{"compound": "SrTiTeO6", "space_group": "P312", "method": "hybrid DFT (HSE06)", "calculated band-gap energy [eV]": 4.30}
{"compound": "PtCr2O8", "space_group": "C2/m", "method": "hybrid DFT (HSE06)", "calculated band-gap energy [eV]": 2.11}
{"compound": "Ag24CuSb7O32", "space_group": "P1", "method": "hybrid DFT (HSE06)", "calculated band-gap energy [eV]": 0.68}
{"compound": "Zr3SnO8", "space_group": "P1", "method": "DD-RSH-CAM with spin-orbit coupling", "calculated band-gap energy [eV]": 6.19}